Calculated properties

Compound & Space group & System & Method & Elastic strain energy [meV/atom] & Direction-averaged in-plane stress σ$_{ip}$ (positive for tension) [GPa] \\
\hline
Sc$_5$InN$_6$ & C2/m, #12 & ε$_{biax}$ = +0.5% in the (001) plane & SevenNet-l3i5 (machine-learned potential) & 0.677 & 1.819 \\